GGA-PBEsol run on Ti at the Σ7 (0001) twist GB in hcp Ru, solute concentration at the boundary of 1 atom/1.33 nm² (remark: the same calculation in r2SCAN missed its lab check) finished: segregation energy from a substitutional site in bulk Ru (negative if bound) (most stable site) = -0.38 eV